- MoCu3Se4 in P-43m: vdW-DF-cx electronic DOS in a window of about ±0.4 eV centered on the Fermi energy 0.744 states/eV per atom
- SSe7Sn3Ti in Pm, No. 6, Sb incorporated on the Se sublattice (site 3 of 7), 1 of 14 replaced: HSE06+D3(BJ) computed energy gap between occupied and unoccupied states 0.000 eV
- Ni2Pd3Ru in P2/m, No. 10: SevenNet-l3i5 (machine-learned potential) volume per atom 14 Å³ per atom
- SrIn2P2 in R-3m, (11-20) surface, 8.2 Å film: SOGGA (remark: doubtful: it includes the strain energy of another functional's geometry) surface energy 0.8 J m-2
- BaIn2Sb in P4mm, No. 99, neutral Sb-on-In antisite, periodic cell with 32 atoms: DFT-PBEsol electronic DOS in a window of about ±0.4 eV centered on the Fermi energy 0.354 states/eV per atom
- CdSTe2Zn2 in C222, No. 21, neutral Cd-on-Zn antisite, periodic cell with 24 atoms: DFT-PBEsol electronic DOS in a window of about ±0.4 eV centered on the Fermi energy 0.043 states/eV per atom
- SnV5W3 in Imm2, No. 44: DFT (r2SCAN) formation energy from the elements 0.0 eV/atom
- AlSb in F-43m, V substituting for Al, 1 in 16: DFT (r2SCAN) substitutional energy 1.2 eV
- V4Ni2P3, (010) film, about 10 Å thick ({10-10} on the underlying hexagonal axes), with W for the outermost V: hybrid DFT (HSE06) work function φ 4.2 eV
- (110) RbSb2Se4 surface in P-1, No. 2, 10.6 Å slab: DFT-PBEsol E_vac − E_VBM 4.5 eV
- Bi2O6Sr in P-31m, No. 162, Hf incorporated on the Bi sublattice, 1 of 6 replaced: hybrid DFT (HSE06) computed width of the largest electronic gap close to EF 2.357 eV, computed energy gap between occupied and unoccupied states 0.000 eV, total spin magnetic moment of the cell 1 μ_B, highest spin moment of any atom 0.156 μ_B; vs expt.: undoped Bi2O6Sr (P-31m): optical gap 2.0 eV (diffuse reflectance)
- 2H-CuAlO2 in P63/mmc, Se substituting for Al, 1 in 8: DFT (LDA) (remark: doubtful: it includes the strain energy of another functional's geometry) substitutional energy 10.1 eV
- (10-10) InPd4Sc2Y surface in R-3m, No. 166, 4.0 Å slab: hybrid DFT (HSE06) work function φ 3.2 eV
- Bi3InSb2Te9, atomically thin sheet: DFT-PBEsol unit cell dimension a 4.300 Å, b lattice parameter 11.32 Å, thickness excluding van der Waals radii 7.468 Å
- Co5Fe8Ni3 in P4mm, No. 99: DFT-PBEsol electronic DOS in a window of about ±0.4 eV centered on the Fermi energy 1.070 states/eV per atom, DOS spin polarization near EF -70.56 %, highest spin moment of any atom 2.764 μ_B
- MnNi2Al3, (110) film, about 8 Å thick, with Zn for the outermost Al: DFT (LDA) net magnetic moment μ 0.5 Bohr magnetons per atom
- C3Cu2S3 in P-1, No. 2, Si incorporated on the C sublattice (site 3 of 3), 8.33% Si doping: DFT-PBEsol electronic DOS in a window of about ±0.4 eV centered on the Fermi energy 0.226 states/eV per atom
- Fe2Ni5Pt2 in C2/m, No. 12: EAM (force field) bulk modulus B0 170 GPa
- (110) AgIn2SbTe2 surface in Cmc2_1, No. 36, 13.7 Å slab: DFT (LDA) (remark: doubtful: it includes the strain energy of another functional's geometry) surface energy 0.3 J m-2
- As4La2Rh3V in P-4m2, No. 115, neutral interstitial H, periodic cell with 30 atoms: DFT-PBEsol electronic DOS in a window of about ±0.4 eV centered on the Fermi energy 0.544 states/eV per atom, DOS spin polarization near EF 14.87 %, total spin magnetic moment of the cell 4.284 μ_B, highest spin moment of any atom 1.309 μ_B
- Ag2CuAlSe4 in I-4, Mg substituting for Cu, 1 in 4: DFT-PBEsol unit cell dimension a 5.794 Å, lattice parameter c 11.21 Å, average distance from the dopant site to its 4 nearest neighbors 2.552 Å, relative variation of the volume per atom 1.740 %
- (110) Ge2Si3 surface in C2/c, No. 15, 4.7 Å film with H-terminated surfaces: hybrid DFT (HSE06) nucleus-to-nucleus film thickness excluding hydrogen atoms 4.038 Å, minimum interatomic distance excluding H atoms 2.334 Å
- V3W3Mo in P-1, (100) surface, 9.2 Å film: DFT (r2SCAN) computed energy band gap 0.0 eV
- HgSe3Te3Zn5 in P3m1, No. 156, P incorporated on the Se sublattice (site 2 of 3), 1 of 12 replaced: DFT (r2SCAN) unit cell dimension a 4.200 Å, lattice parameter c 20.86 Å, average distance from the dopant site to its 4 nearest neighbors 2.338 Å, relative variation of the volume per atom -0.583 %
- Ge4Sn3 in P1, No. 1, As incorporated on the Sn sublattice (site 2 of 6), 1 of 12 replaced: hybrid DFT (HSE06) electronic DOS in a window of about ±0.4 eV centered on the Fermi energy 0.144 states/eV per atom
- HfS4Sn in P2_1/m, No. 11, atomically thin sheet, thickness 1 layer: DFT-PBEsol E_vac − E_VBM 6.5 eV
- Ge5PbSe6 in P-62m, No. 189: r²SCAN+rVV10 volume per atom 23 Å³ per atom
- (100) MgNiSi surface in P4/nmm, No. 129, 9.6 Å slab: PET-OMat-S (machine-learned potential) surface energy 1.2 J m-2
- La3N6Ti2 in I4/mmm, No. 139: OFR2 computed energy band gap 0.0 eV
- (001) La2Mg surface in Cmcm, No. 63, 11.4 Å slab: DFT (r2SCAN) average nearest-neighbor distance 3.419 Å, shortest interatomic distance 3.378 Å
- (10-10) Ge2Ir2LaMg surface in P-3m1, No. 164, 15.0 Å slab: hybrid DFT (HSE06) computed energy band gap 0.0 eV
- (010) As6Ca3Hf2Y surface in C2/m, No. 12, 17.8 Å slab: DFT (r2SCAN) work function φ 4.6 eV